{"compound": "tetragonal MgCdZn2S4", "space_group": "P-42m", "system": "+2% biaxial strain parallel to (001)", "method": "PET-OMAD-S (machine-learned potential)", "lowest zone-center optical phonon frequency (negative if imaginary) [cm-1]": 68.41}
{"compound": "Zn3SeTeS", "space_group": "Cc", "method": "r2SCAN", "isotropic aggregate VS [km s⁻¹]": 2.415, "θD from elastic constants [K]": 280.5}